1. clean Cu(111), tricarbonyl(trimethylenemethane)ruthenium adsorbed on a full inhibitor layer of diethyl sulfide (bound by Et2S → C4H9S* + ½ H2; 2.7 per nm²), lateral cell area 1.48 nm², under 10 Pa of gas: transition-state theory on r²SCAN+rVV10 (remark: not checked against measurements; with estimated vibrations) log10(θ) at adsorption-desorption equilibrium for the intact molecule, 250 °C, reactions ignored -10.7
2. a-SiO2 slab with 4.1 surface OH per nm², HfCl4 adsorbed on a full inhibitor layer of HCOOH (bound by HCOOH + OH* → CHO2* + H2O; 4.1 per nm²), less one molecule per cell,, lateral cell area 1.45 nm², under 10 Pa of gas: transition-state theory on optB88-vdW//r²SCAN+rVV10 (remark: not checked against measurements; one patch of a glass that a learned potential made; the slab has a lower form; with estimated vibrations) log10(θ) at adsorption-desorption equilibrium for the intact molecule, 250 °C, reactions ignored -3.5
3. wurtzite-type CoO(0001) surface with a bridging OH coverage of 5.7 nm⁻² (model of the native oxide of Co), MoCl5 adsorbed on a full inhibitor layer of butanethiol (bound by BuSH + OH* → C4H9S* + H2O; 5.7 per nm²), less one molecule per cell,, lateral cell area 1.40 nm², under 10 Pa of gas: transition-state theory on rev-vdW-DF2//r²SCAN+rVV10 (remark: not checked against measurements; it binds more strongly between the inhibitors; its electronic state is in doubt; rates may be too high at low temperature; the adsorbed precursor has a lower state, perhaps behind a barrier; the adsorbed precursor is ionized, so this holds only at about one per cell; this method nearly closes the oxide's gap; with estimated vibrations) log10(θ) at adsorption-desorption equilibrium for the intact molecule, 400 °C, reactions ignored -6.2
4. bare W(110), Mo(CO)6 adsorbed on a full inhibitor layer of benzaldehyde (bound by benzaldehyde → C7H5O* + ½ H2; 2.0 per nm²), 1.48 nm² cell, gas at 10 Pa: transition-state theory on rev-vdW-DF2//r²SCAN+rVV10 (remark: not checked against measurements; with estimated vibrations) log10(θ) at adsorption-desorption equilibrium for the intact molecule, 250 °C, reactions ignored -11.5
5. amorphous Si3N4 with 4.3 NH2 and 4.3 NH per nm², H2O adsorbed on a full inhibitor layer of hexafluoroacetylacetone (enol) (bound by Hhfac + NH2* → C5HO2F6* + NH3; 1.7 per nm²), 1.16 nm² cell, gas at 10 Pa: transition-state theory on r²SCAN+rVV10 (remark: this method missed its lab check on layers' densities and losses; one patch of a glass that a learned potential made; the slab has a lower form) log10(θ) at adsorption-desorption equilibrium for the intact molecule, 250 °C, reactions ignored -7.9
6. bare Mo(110), isopropanol adsorbed, 1.12 nm² cell, gas at 10 Pa: transition-state theory on r²SCAN+rVV10 log10(θ) at adsorption-desorption equilibrium for the intact molecule, 250 °C, reactions ignored -1.6
7. clean Ru(0001), MoO2Cl2 adsorbed on a full inhibitor layer of butanal (bound by butanal → C4H7O* + ½ H2; 3.8 per nm²), less one molecule per cell,, lateral cell area 1.57 nm², under 10 Pa of gas: transition-state theory on optB88-vdW//r²SCAN+rVV10 (remark: not checked against measurements; with estimated vibrations) log10(θ) at adsorption-desorption equilibrium for the intact molecule, 400 °C, reactions ignored 0.0
8. a-Al2O3 slab with 7.2 surface OH per nm², TiCl4 adsorbed, lateral cell area 1.11 nm², under 10 Pa of gas: transition-state theory on r²SCAN+rVV10 (remark: not checked against measurements; one patch of a glass that a learned potential made; the slab has a lower form) log10(θ) at adsorption-desorption equilibrium for the intact molecule, 250 °C, reactions ignored -0.1
9. pristine (100) surface of TiN, ethanol adsorbed, lateral cell area 1.16 nm², under 10 Pa of gas: transition-state theory on optB88-vdW//r²SCAN+rVV10 (remark: not checked against measurements) log10(θ) at adsorption-desorption equilibrium for the intact molecule, 250 °C, reactions ignored -4.8
10. bare Ge(100), with buckled dimers (p(2×2)), PH3 adsorbed, 1.28 nm² cell, gas at 10 Pa: transition-state theory on HSE06-D3(BJ)//r²SCAN+rVV10 (remark: not checked against measurements) log10(θ) at adsorption-desorption equilibrium for the intact molecule, 250 °C, reactions ignored -1.0
11. amorphous MoO3 with 4.1 OH per nm² (a model of molybdenum's native oxide), H2O adsorbed on a full inhibitor layer of (dimethylamino)trimethylsilane (bound by SiMe3(NMe2) + H* → SiC3H9* + C2H7N; 2.7 per nm²), 1.46 nm² cell, gas at 10 Pa: transition-state theory on ωB97M-V//r²SCAN+rVV10 (remark: r2SCAN+rVV10 missed its lab check on layers' densities and losses; one patch of a glass that a learned potential made) log10(θ) at adsorption-desorption equilibrium for the intact molecule, 250 °C, reactions ignored -8.2
12. amorphous HfO2 with 6.7 F per nm², butanethiol adsorbed, 1.19 nm² cell, gas at 10 Pa: transition-state theory on optB88-vdW//r²SCAN+rVV10 (remark: not checked against measurements; includes a rearrangement of the surface; one patch of a glass that a learned potential made; the slab has a lower form) log10(θ) at adsorption-desorption equilibrium for the intact molecule, 250 °C, reactions ignored -1.4
13. a-Ta2O5 slab with 4.7 surface OH per nm², tricarbonyl(trimethylenemethane)ruthenium adsorbed on a full inhibitor layer of trimethoxy(propyl)silane (bound by Si(nPr)(OMe)3 + H* → SiC5H13O2* + CH4O; 1.6 per nm²), lateral cell area 1.27 nm², under 10 Pa of gas: transition-state theory on optB88-vdW//r²SCAN+rVV10 (remark: not checked against measurements; one patch of a glass that a learned potential made; the slab has a lower form; with estimated vibrations) log10(θ) at adsorption-desorption equilibrium for the intact molecule, 250 °C, reactions ignored -5.9
14. a-TiO2 slab with 4.1 surface OH per nm², ethanol adsorbed, lateral cell area 1.46 nm², under 10 Pa of gas: transition-state theory on rev-vdW-DF2//r²SCAN+rVV10 (remark: not checked against measurements; one patch of a glass that a learned potential made) log10(θ) at adsorption-desorption equilibrium for the intact molecule, 250 °C, reactions ignored -3.9